DFT results

Compound & Space group & Case & Functional & Remark & Result \\
\hline
the gas-phase dissociation Ni(PF3)4 → Ni(PF3)3 + PF3 & - & - & r2SCAN-D4//ωB97X-D3(BJ) & not checked against measurements & bond dissociation energy at 0 K 1.80 eV \\
1,3-dimethylimidazol-2-ylidene adsorbed on bare Ru(0001) & - & coverage 0.99 per nm², intact & r2SCAN+rVV10 & this method missed its lab check & adsorption energy (negative if bound) -3.11 eV \\
cadmoselite (cadmium selenide) & - & chlorine at an interstitial site & DD-RSH-CAM & - & distance from the Cl atom to its nearest neighbour, Cd (charge -1) 2.67 Å \\
bare TiN(100) surface & - & tricarbonyl(cycloheptatriene)molybdenum adsorbed on a full inhibitor layer of butanethiol (bound by BuSH → C4H9S* + ½ H2; 5.6 per nm²), 1.78 nm² cell, gas at 10 Pa & transition-state theory on optB88-vdW//r2SCAN+rVV10 & not checked against measurements; its electronic state is in doubt; the reference layer relaxed to a lower form; with estimated vibrations & log10 of the equilibrium fractional coverage by the intact molecule, ignoring reactions (250 °C) -9.2 \\
amorphous ternary oxide containing indium and gallium in a mole ratio of 2 to 1 & - & metal atom (of those within 4 Å) whose 1s level changes most at an O vacancy (charge +2) & LAK ΔSCF on r2SCAN geometries & not checked against measurements; a learned potential made the glass; without the cell's charged background, about 0.2 eV higher per unit of positive charge; some sites aren't minima in HSE06; some sites include a lasting rearrangement of the glass & core-level Ga 2p binding-energy shift (relative to its element's mean in the defect-free film, mean over 4 sites where that is Ga) 0.30 eV; core-level Ga 2p binding-energy shift (relative to its element's mean in the defect-free film, lowest of 4 sites where that is Ga) -0.19 eV; core-level Ga 2p binding-energy shift (relative to its element's mean in the defect-free film, highest of 4 sites where that is Ga) 0.62 eV \\
first transition state for Si-O bond cleavage by HF with H$_3$O⁺ in the SiO$_2$ cluster model SiF$_3$-OSiH$_3$ in water & - & 3 further explicit waters, etchant at 1 mol/L, its parts already together, associative path; at this point: Si-F forms and H transfer & ωB97M-V/SMD//B3LYP-D4 & - & Si-O Wiberg bond order (bond to the leaving group) 0.78; intrinsic atomic orbital charge on the central Si 2.09 e; intrinsic atomic orbital charge on the leaving O -1.02 e; Si-F Wiberg bond order (forming bond) 0.18 \\
interstitial H in amorphous InGaZnO$_4$ (cooling rate of 270 × 10¹² K/s) & - & charge +1, as a hydroxyl whose O is bonded to In at 2.16 Å, In at 2.25 Å, Zn at 2.26 Å, Zn at 2.45 Å, with the next O 2.25 Å from H & r2SCAN meta-GGA & a learned potential made the glass; this method's wavenumbers just missed their lab check & harmonic O-H stretch wavenumber 3678 cm-1; O-H bond length 0.969 Å; Bader charge of H 0.58 e \\
α-cristobalite SiO2(101) with 4.9 single silanols per nm² & - & reaction O-TaCl4* + GeH4 → O-TaHCl3* + GeH3Cl (ligand swap with a co-reactant; following O-H* + TaCl5 → O-TaCl4* + HCl; the grafted Ta is bonded to one O and one OH of the surface), 1.63 nm² cell & RPBE//r2SCAN+rVV10 & not checked against measurements & activation barrier (from the adsorbed state) 1.06 eV; transition-state energy (relative to the separated reactants) 1.13 eV; reverse barrier (from the adsorbed products) 0.45 eV; overall barrier (largest rise from any state to a later one, desorption included) 1.13 eV \\
3C-silicon carbide & F$\bar{4}$3m, No. 216 & barium substitutional on carbon & DD-RSH-CAM & this charge state isn't settled & distance from the Ba atom to its nearest neighbour, Si (charge +4) 2.71 Å; displacement of the Ba atom from the lattice site (charge +4) 0.09 Å; distance from the Ba atom to its nearest neighbour, Si (charge +3) 2.72 Å; displacement of the Ba atom from the lattice site (charge +3) 0.07 Å; distance from the Ba atom to its nearest neighbour, Si (charge +2) 2.74 Å; displacement of the Ba atom from the lattice site (charge +2) 0.06 Å \\
Pbcn Hf$_{0.5}$Zr$_{0.5}$O$_2$ & - & clamped to the polar phase's (111) plane at +3% biaxial strain, in its own lowest orientation, one quasi-random Hf16Zr16O64 cell & r2SCAN meta-GGA & not checked against measurements & shortest edge of the pseudocubic cell 5.048 Å; middle edge of the pseudocubic cell 5.228 Å; longest edge of the pseudocubic cell 5.600 Å \\
amorphous ternary oxide containing indium and zinc in a mole ratio of 1 to 1 & - & In atom (bonded to 4 O at 2.07 to 2.11 Å), defect-free, quenched sample 2 & r2SCAN meta-GGA & such values missed their lab check, which had only other elements; a learned potential made the glass & quadrupole coupling C_Q of ¹¹⁵In 235 MHz; field-gradient asymmetry η 0.42 \\
cubic boron nitride & - & C$_\text{i}$ diffusion, path: the lowest for long-range travel, charge +2 & GGA-PBEsol & not checked against measurements & migration barrier 1.42 eV; migration volume (positive if pressure raises the barrier) 0.4 Å³; slope of the migration barrier with tensile biaxial strain in the (001) plane (minimum over orientations) -70 meV/%; slope of the migration barrier with tensile biaxial strain in the (001) plane (maximum over orientations) 97 meV/%; slope of the migration barrier with tensile strain under uniaxial stress along [110] (minimum over orientations) -130 meV/%; slope of the migration barrier with tensile strain under uniaxial stress along [110] (maximum over orientations) 59 meV/% \\
gas-phase reaction WO2Cl2 + H2 → WO2HCl + HCl & - & - & ωB97M-V//PBE0-D3(BJ) & not checked against measurements & reaction enthalpy at 298 K 109.6 kJ/mol; Gibbs energy of reaction at 298 K and 1 bar 100 kJ/mol; Gibbs energy of reaction at 500 K and 1 bar 93 kJ/mol; Gibbs energy of reaction at 700 K and 1 bar 88 kJ/mol \\
regular Si-N bond near the interface of Si3N4 on the polar faces of GaN & - & 1.1 Å into the amorphous Si3N4 from interface 2, the N face, (000-1), of GaN against Si3N4, total charge 0, reaction: Si-N + HF → Si-F + H-N & HISS + transition-state theory with a kT/h prefactor & one path at one site in one model; the bonds that change differ from those named; may include a change elsewhere in the stack; not checked against measurements & log10 of the zero-point-corrected forward rate per second (at 125 °C) -23.4; log10 of the zero-point-corrected forward rate per second (at 400 °C) -8.3; log10 of the zero-point-corrected reverse rate per second (at 125 °C) -30.8; log10 of the zero-point-corrected reverse rate per second (at 400 °C) -12.7 \\
diamond cubic Si & Fd-3m & As on Si's site next to Zn on Si's site, charge +1, spin 1, about C3v symmetry, nucleus: Si with 4 Si at 2.35 to 2.36 Å, 7.7 Å from the atom with the most spin, mean of 6 alike & PBEsol on HSE06 geometries & the ground state is unsure; probably depends on the cell's size; the isotropic part lacks core polarization & isotropic ²⁹Si hyperfine coupling a -1.34 MHz; axial ²⁹Si hyperfine coupling b (A∥ = a + 2b) -1.03 MHz \\
periclase (magnesium oxide) & - & hafnium substitutional on magnesium & DD-RSH-CAM & - & distance from the Hf atom to its nearest neighbour, O (charge +2) 2.07 Å; displacement of the Hf atom from the lattice site (charge +2) 0.00 Å; distance from the Hf atom to its nearest neighbour, O (charge +1) 2.09 Å; displacement of the Hf atom from the lattice site (charge +1) 0.00 Å; distance from the Hf atom to its nearest neighbour, O (charge 0) 2.20 Å; displacement of the Hf atom from the lattice site (charge 0) 0.00 Å \\
amorphous 2:1:3 indium-gallium-zinc oxide & - & O atom (bonded to 2 In and 2 Zn; 3.92 Å from the defect) at an O vacancy (charge +2; the missing O was bonded to 1 In and 2 Zn; nearest metals Zn at 2.2 Å, Zn at 2.3 Å, In at 2.4 Å, Zn at 3.1 Å and In at 3.1 Å) & LAK on r2SCAN geometries & such values missed their lab check; a learned potential made the glass; the sign means little, as η is near 1 & quadrupole coupling C_Q of ¹⁷O -2.31 MHz \\
NiSi (bare (010) surface, Pnma, b = shortest axis) & - & etch step HF(g) → F (on 1 Si) + H (on 1 Si) (HF breaking its H-F bond), 1.13 nm² cell & r2SCAN+rVV10 & the surface is metastable, as it has a lower form & zero-point correction to the adsorption energy before reaction 0.04 eV; zero-point correction to the reaction energy (from the separated reactants to the product) 0.03 eV \\
non-polar orthorhombic (Pbcn) HfO2 with Sc on 6.25% of the cation sites and compensating vacancies on 1.56% of the O sites & - & clamped to the polar phase's (001) plane at -3% biaxial strain, in its own lowest orientation, one quasi-random Hf30Sc2O63 cell & r2SCAN+rVV10 & - & volume per cation site 35.60 Å³; mean in-plane stress (positive if tensile) -6.8 GPa \\
CH$_3$CH$_2$CHC* → CH$_3$CHCHC* + H* step on the Al-terminated γ-TiAl(110) slab & - & - & r2SCAN+rVV10//rev-vdW-DF2 & the same calculation in rev-vdW-DF2 missed its lab check; the slab's lower magnetic state isn't used & activation barrier from the adsorbed reactant 1.11 eV \\
AbC AcB-stacked antiparallel bilayer HfSe$_2$ & - & sites lettered from the bottom, anions in capitals & r2SCAN+rVV10 & not checked against measurements & electrostatic potential step (vacuum above minus below) 59.9 mV; mean electrostatic potential at the upper layer's atoms minus the lower's 50.3 mV; electron transfer from the lower layer to the upper -1.38 ×10¹² cm⁻² \\
the reaction BHCl* → BCl* + H* on Mo(321) & - & - & RPBE//rev-vdW-DF2 & not checked against measurements & reaction energy (each species adsorbed separately) -0.72 eV \\
Si$_{0.5}$Ge$_{0.5}$(100)(2×1) with one H per dimer atom & - & etch step (*Ge)Ge(OH)3 + H2O(g) → *GeH + Ge(OH)4(g) (H2O breaking the last Ge-Ge back bond; once the site has reacted with 2 H2O), 1.22 nm² cell & r2SCAN+rVV10 & one random arrangement of the alloy & length of the new Ge-H bond in the product 1.53 Å \\
interstitial silicon within the layer of free-standing single-layer 2H-WS$_2$ & - & - & HSE06 hybrid DFT & the same atoms are lower as another defect; such sites, shapes and spins missed their lab check & net spin moment (charge +1) 1 μB; distance from the Si atom to its nearest neighbour, S (charge +1) 2.11 Å; Bader charge of the Si atom (charge +1) 2.39 e; net spin moment (charge 0) 2 μB; distance from the Si atom to its nearest neighbour, S (charge 0) 2.13 Å; Bader charge of the Si atom (charge 0) 2.29 e \\